ZrIrAs (Imm2)
functional: DFT-r2SCAN
volume: 17.4 Å³/atom

(001) CmAs surface (#225), t_film = 5.8 Å
functional: DFT (LDA)
magnetic moment: 3.48 μB/atom

SrAgCuGe2 (#119), neutral silver interstitial, 25-atom supercell, referenced to the pure elements
functional: DFT-PBEsol
formation energy: 1.74 eV

calcium titanate-type MgAl2O4, arsenic replacing aluminum, substituted fraction x = 1/20
functional: rev-vdW-DF2
remark: doubtful: it includes the strain energy of another functional's geometry
substitution energy: 6.87 eV

(001) NbRu6Al5 surface (#71), t_film = 19.1 Å
functional: DFT-HSE06
remark: doubtful: it includes the strain energy of another functional's geometry
surface energy: 2.49 J/m2

Sc4AgZn2Al (#166), neutral scandium on the aluminum site, supercell of 32 atoms
functional: DFT-r2SCAN
mean outward shift of the defect site's first shell of neighbours: 0.096 Å
largest shift of a host atom: 0.132 Å

Sr2MnGe2O7 melilite, neutral vacancy on the oxygen sublattice (site 3 of 3), supercell of 48 atoms
functional: DFT-r2SCAN
net spin moment of the cell: 20 μB
largest spin moment on one atom: 4.212 μB

HfSn2SiO8 (#71)
functional: DFT-PBEsol
volume: 11.2 Å³/atom

NbCo4Ag (#216), neutral cobalt on the silver site, supercell of 24 atoms
functional: DFT-HSE06
remark: doubtful: the cells may be in different spin or electronic states, so their differences needn't come from the stated change
density of states within about 0.4 eV of the Fermi level: 0.404 states/eV per atom
spin polarisation near the Fermi level: -19.75 %

Ta2Ru3IrAl2 (P4mm), (110) surface, 6.5 Å film
functional: HISS
work function: 4.78 eV

Ti3Cu2 (#139)
functional: BEEF-vdW
density of states within about 0.2 eV of the Fermi level: 1.090 states/eV per atom

double perovskite Cs2NaLaCl6, calcium replacing sodium, substituted fraction x = 1/4
functional: DFT-r2SCAN
largest spin moment on one atom: 0.153 μB

Ti4Ir7Ge6 (#229)
functional: AM05
remark: doubtful: the average over energy may be far from the value at the Fermi level itself, and can even change the other way
density of states within about 0.4 eV of the Fermi level: 0.789 states/eV per atom

SrHfO3 (Pnma), Bi substituting for Hf, 1 in 8
functional: DFT-r2SCAN
remark: doubtful: the moment doesn't fit the electron count, so bands are partly filled on this k-mesh
net spin moment of the cell: 0.778 μB
largest spin moment on one atom: 0.138 μB

Zr2BN (Cmcm), (001) surface, 9.5 Å film
functional: r²SCAN+SOC
density of states within about 0.2 eV of the Fermi level: 0.416 states/eV per atom

Pb2HgS2I2 (C2/m), (010) surface, 8.9 Å film
functional: DFT-r2SCAN
ionization potential: 5.98 eV

CaGeSeO6 (#149)
functional: r²SCAN+D3(BJ)
volume: 11.5 Å³/atom

Mg3Zn4S7 (#8), neutral vacancy on the zinc sublattice (site 2 of 4), 42-atom supercell, referenced to the pure elements
functional: PET-OMat-S (machine-learned potential)
formation energy: 4.12 eV

Ge2SnSi2C3 (#1)
functional: DFT-PBEsol
theoretical band gap: 0.00 eV

Hf2GeN (#194), carbon replacing nitrogen, substituted fraction x = 1/8
functional: DFT-HSE06
density of states within about 0.4 eV of the Fermi level: 0.301 states/eV per atom

VCr2AlB4 (#47), neutral oxygen interstitial defect, 32-atom supercell, referenced to the pure elements
functional: DFT-PBEsol
formation energy: -1.59 eV

(11-20) CsYSnCl6 surface (#149), t_film = 10.8 Å
functional: HSE12s
electron affinity: 2.40 eV

ordered Cd0.5Hg0.5S (#123)
functional: DFT-HSE06
remark: doubtful: it includes the strain energy of another functional's geometry
energy of mixing from CdS and HgS in the Fm-3m structure: 3.264 meV/atom

Rh3Ni (#139), neutral rhodium on the nickel site, supercell of 32 atoms
functional: DFT-r2SCAN
mean outward shift of the defect site's first shell of neighbours: 0.017 Å
largest shift of a host atom: 0.024 Å